Simulation summary

* PbSnTe2 (R-3m, #166), (21-34) surface plane: r²SCAN+rVV10 surface energy 0.38 J/m²